Simulation summary

## amorphous indium gallium zinc oxide with an atomic ratio of In:Ga:Zn = 2:1:2, Ga atom (bonded to 4 O; to 5 O without the defect; 2.14 Å from the defect) at an O vacancy holding one H (charge +1; as H on metal; the missing O was bonded to 1 In and 2 Ga; nearest metals Ga at 2.1 Å, Ga at 2.4 Å, In at 2.7 Å, Zn at 3.2 Å and Zn at 3.2 Å)
LAK on r²SCAN geometries results
remark: such values missed their lab check; a learned potential made the glass
C_Q (e²qQ/h) of ⁷¹Ga: 14.8 MHz

## low-density a-InGaZnO₄ model with ρ = 5.53 g·cm⁻³, Ga atom (bonded to 4 O; 3.75 Å from the defect) at interstitial H (charge -1; as H on metal; nearest metals Zn at 1.8 Å, In at 1.9 Å, Ga at 2.6 Å, Zn at 2.7 Å and Ga at 3.4 Å)
HSE06 on r²SCAN geometries results
remark: such values missed their lab check; a learned potential made the glass; usually not the lowest form at this charge
C_Q (e²qQ/h) of ⁷¹Ga: 12.6 MHz

## glassy Ga₂O₃, Ga atom (with a share of the trapped electrons; neighbours O at 1.90, 1.93, 2.08 and 2.19 Å; nearest metal Ga at 2.42 Å; 1.79 Å from the defect) at an O vacancy (charge 0; the missing O was bonded to 3 Ga; nearest metals Ga at 1.3 Å, Ga at 1.8 Å, Ga at 1.9 Å, Ga at 3.2 Å and Ga at 3.4 Å)
LAK on r²SCAN geometries results
remark: such values missed their lab check; a learned potential made the glass; includes a lasting rearrangement of the glass; the sign means little, as η is near 1
C_Q (e²qQ/h) of ⁷¹Ga: -16.3 MHz
electric-field-gradient (EFG) asymmetry η: 0.91

## amorphous indium gallium zinc oxide with an atomic ratio of In:Ga:Zn = 2:2:1, Ga atom (bonded to 4 O; 2.69 Å from the defect) at interstitial H (charge -1; as H on metal; nearest metals In at 1.8 Å, Ga at 2.7 Å, In at 2.9 Å, Ga at 3.3 Å and Ga at 3.7 Å)
LAK on r²SCAN geometries results
remark: such values missed their lab check; a learned potential made the glass; usually not the lowest form at this charge; includes a lasting rearrangement of the glass
C_Q (e²qQ/h) of ⁷¹Ga: 16.1 MHz